According to r²SCAN, near-interface oxygen vacancy in a-Al2O3/a-SiO2 (4.4 Å from interface 1 in a-Al2O3, coordinated by 3 Al) (remark: one site in one model; one charge is only metastable; the glass itself may hold the carrier; the same calculation in HSE06 missed its lab check) has a thermodynamic transition level ε(0/-1) relative to the valence band maximum of amorphous Al2O3 of 4.54 eV, a thermodynamic transition level ε(0/-2) relative to the valence band maximum of amorphous Al2O3 of 4.49 eV and a thermodynamic transition level ε(-1/-2) relative to the valence band maximum of amorphous Al2O3 of 4.44 eV.